crystal  space group  functional  result
CdHgSeTe  P3m1  Stillinger-Weber (force field)  elastic constant C44 17.94 GPa; Poisson's ratio (Hill average) 0.315; longitudinal speed of sound in a polycrystal 3.236 km/s; transverse speed of sound in a polycrystal 1.683 km/s; elastic Debye temperature 178.9 K
NaHgP  P6$_3$mc, no. 186  BLYP  elastic constant C44 4.99 GPa; Poisson's ratio (Hill average) 0.296
ordered CdS$_{0.75}$Se$_{0.25}$  P3m1, no. 156  PET-MAD-S 1.6 (machine-learned potential)  elastic constant C44 12.72 GPa; Poisson's ratio (Hill average) 0.380; longitudinal speed of sound in a polycrystal 3.951 km/s; transverse speed of sound in a polycrystal 1.741 km/s; elastic Debye temperature 197.1 K
TiSiC$_2$  P6$_3$mc, no. 186  MACE-MPA-0 (machine-learned potential)  elastic constant C44 62.83 GPa